r2SCAN predicts that barium-doped HfO₂ in the polar Pca2_1 phase, Ba on 6.25% of cation sites with compensating V_O on 3.12% of O sites (clamped to the polar phase's (111) plane at -2% biaxial strain, in its own lowest orientation, one quasi-random Hf30Ba2O62 cell) (remark: not checked against measurements) has a calculated E_gap (counting any defect levels) of 4.46 eV. HSE06 on r²SCAN geometries predicts that an In atom (bonded to 6 O at 2.07 to 2.63 Å) in amorphous In-Zn mixed oxide with a molar In-to-Zn ratio of 5:1 (defect-free, quenched sample 5) (remark: such values missed their lab check, which had only other elements; a learned potential made the glass) has a C_Q(¹¹⁵In) of -212 MHz.